DFT results

Q: What does r2SCAN meta-GGA give for SnGe$_{5}$Pb$_{2}$ (space group No. 160) (remark: without LO-TO splitting)?
A: The highest zone-center phonon is 284 cm⁻¹.

Task: estimate the LC-ωPBE result for Li$_{2}$MgI$_{4}$ (space group No. 12).
Answer: elastic Debye temperature 150.0 K

Q: What does r2SCAN meta-GGA give for Co$_{6}$Zn$_{3}$Si$_{2}$Ge (space group No. 65) (-2% (001) biaxial strain)?
A: The lowest optical phonon at the zone centre (negative if imaginary) is 143.9 cm⁻¹.

Task: estimate the r2SCAN meta-GGA result for CuPt-ordered Ga$_{2}$PAs (space group No. 160) (+1% (0001) biaxial strain).
Answer: volume 22 Å³ per atom

Q: What does r2SCAN meta-GGA give for MgLa$_{2}$Al (space group No. 123)?
A: The resistivity times mean free path, ρλ (in the basal plane) is 27.01 10⁻¹⁶ Ω m² and the resistivity times mean free path, ρλ (along c) is 16.57 10⁻¹⁶ Ω m².

Q: What does WC give for Ti$_{2}$IrSi$_{2}$ (space group No. 127)?
A: The density of states within about 0.2 eV of the Fermi level is 0.528 states/eV per atom.

Task: estimate the SCAN+rVV10 result for HgPb$_{3}$Sn$_{2}$Te$_{6}$ (space group No. 12) (remark: doubtful: it includes the strain energy of another functional's geometry).
Answer: formation energy -0.2 eV per atom

Task: estimate the DFT (PBEsol) result for wurtzite zinc selenide (under biaxial strain of -4.5% in the (10$\bar{1}$0) plane, other dimensions fixed).
Answer: static dielectric constant 9
As measured, unstrained ZnSe (phase not stated) has a static permittivity of 9.1 (single crystal, low frequency, cubic).

Q: What does r2SCAN meta-GGA give for AgCu4Sn (space group F-43m)?
A: The lowest optical phonon at the zone centre (negative if imaginary) is 71.06 cm⁻¹.

Q: What does r2SCAN+SOC give for Fe2Pd3Zn (space group P4/mmm)?
A: The density of states within about 0.2 eV of the Fermi level is 0.523 states/eV per atom, the largest spin moment on one atom is 3.275 μB and the largest orbital moment on one atom, in size is 0.062 μB.

Q: What does r2SCAN meta-GGA give for Li2Nb2Se3S (space group P3m1) (remark: without LO-TO splitting)?
A: The highest zone-center phonon is 416 cm⁻¹.

Q: What does HSE06 hybrid DFT give for Co$_{3}$Al$_{2}$ (space group No. 166)?
A: The density of states within about 0.2 eV of the Fermi level is 0.206 states/eV per atom, the spin polarisation near the Fermi level is 37.67 % and the largest spin moment on one atom is 1.837 μB.